Q: What does r²SCAN give for a (101) slab of TaNiGe (Pnma, no. 62) (NM calculation)?
A: The surface energy per unit area is 2.3 J/m².

Task: estimate the r²SCAN result for the (331) surface of BaBi3 (Pm-3m).
Answer: surface energy per unit area 0.3 J/m²

Task: estimate the r2SCAN+rVV10 result for a (01$\bar{1}$2) slab of SnTe$_5$ (P$\bar{3}$m1, no. 164).
Answer: surface energy per unit area 0.4 J/m²

Q: What does r²SCAN give for a (10$\bar{1}$0) slab of Pt$_2$InBi (P$\bar{6}$m2, no. 187)?
A: The surface energy per unit area is 0.8 J/m².

Q: What does r²SCAN give for the (10-2) surface of SrLaZnRuO6 (Pc) (remark: may be polar)?
A: The surface energy per unit area is 1.3 J/m².

Task: estimate the r²SCAN result for a (011) slab of CuMg$_2$IrO$_6$ (P2$_1$/c, no. 14).
Answer: surface energy per unit area 1.3 J/m²

Task: estimate the r2SCAN+rVV10 result for the (100) surface of CsPbBr3 (Pnma).
Answer: surface energy per unit area 0.2 J/m²

Task: estimate the r²SCAN result for a (01$\bar{1}$5) slab of Li$_2$CuAl$_2$ (R$\bar{3}$m, no. 166).
Answer: surface energy per unit area 1.1 J/m²

Task: estimate the r²SCAN result for a (100) slab of Ag$_2$HgGeTe$_2$S$_2$ (C2, no. 5).
Answer: surface energy per unit area 0.2 J/m²

Task: estimate the r2SCAN+U+rVV10 result for a (001) slab of VMoO$_2$ (Pc, no. 7).
Answer: surface energy per unit area 1.3 J/m²

Q: What does LDA give for a (100) slab of Sc$_2$PdAl$_8$ (P4/mmm, no. 123)?
A: The surface energy per unit area is 1.6 J/m².

Task: estimate the r²SCAN result for a (20$\bar{2}$1) slab of BaAg$_5$ (P6/mmm, no. 191).
Answer: surface energy per unit area 0.7 J/m²

Q: What does r²SCAN give for a (001) slab of Mn$_3$Fe$_3$Cu$_2$ (Pmmm, no. 47)?
A: The surface energy per unit area is 1.9 J/m².

Task: estimate the r2SCAN+rVV10 result for the (001) surface of ScZn2Ge (P4/mmm).
Answer: surface energy per unit area 1.2 J/m²

Q: What does r²SCAN give for a (10$\bar{1}$0) slab of Y$_2$In (P6$_3$/mmc, no. 194) (remark: perhaps lowered by a distortion)?
A: The surface energy per unit area is 1.1 J/m².

Q: What does r²SCAN give for a (211) slab of Ca$_2$Ga$_3$ (Immm, no. 71)?
A: The surface energy per unit area is 0.7 J/m².

Q: What does r²SCAN give for a (120) slab of Zr$_3$As (P4$_2$/n, no. 86)?
A: The surface energy per unit area is 1.8 J/m².

Task: estimate the r²SCAN result for a (118) slab of Ca$_2$Pt$_7$ZnP$_3$ (I$\bar{4}$m2, no. 119).
Answer: surface energy per unit area 1.3 J/m²

Q: What does r²SCAN give for a (001) slab of AgVOF$_4$ (P2$_1$/c, no. 14)?
A: The surface energy per unit area is 0.2 J/m².

Q: What does r²SCAN give for a (0001) slab of LaHgGa (P6$_3$mc, no. 186)?
A: The surface energy per unit area is 1.1 J/m².

Q: What does r²SCAN give for a (001) slab of ErAlO$_3$ (erbium aluminate) (Pnma, no. 62)?
A: The surface energy per unit area is 1.9 J/m².

Task: estimate the GGA-PBEsol result for a (0001) slab of ThAl$_3$ (P6$_3$/mmc, no. 194).
Answer: surface energy per unit area 1.4 J/m²

Q: What does GGA-PBEsol give for a (10$\bar{1}$4) slab of BaCu$_2$Ga (R$\bar{3}$m, no. 166)?
A: The surface energy per unit area is 0.8 J/m².

Task: estimate the r²SCAN result for the (100) surface of LiCu8Al27As18Se18 (P-4m2) (remark: may be polar).
Answer: surface energy per unit area 0.7 J/m²

Q: What does r²SCAN give for the (001) surface of InNbO3 (P1)?
A: The surface energy per unit area is 0.6 J/m².

Task: estimate the r²SCAN result for a (010) slab of BaAg$_2$SiS$_4$ (I222, no. 23).
Answer: surface energy per unit area 0.3 J/m²

Q: What does r2SCAN+rVV10 give for a (10$\bar{1}$7) slab of KInO$_2$ (R$\bar{3}$m, no. 166)?
A: The surface energy per unit area is 0.9 J/m².

Task: estimate the r²SCAN result for a (111) slab of Y$_6$Al$_3$O (Cmc2$_1$, no. 36).
Answer: surface energy per unit area 1.1 J/m²

Q: What does r²SCAN give for a (311) slab of CoGe$_2$ (cobalt digermanide) (Cmce, no. 64) (NM calculation)?
A: The surface energy per unit area is 1.2 J/m².

Q: What does r²SCAN give for a (010) slab of Fe$_3$Pd$_5$ (Cmmm, no. 65)?
A: The surface energy per unit area is 1.9 J/m².

Task: estimate the r²SCAN result for the (110) surface of Nb21S8 (I4/m).
Answer: surface energy per unit area 1.7 J/m²

Q: What does r²SCAN give for the (116) surface of Mn3Co4Ge (I4/mmm)?
A: The surface energy per unit area is 2.2 J/m².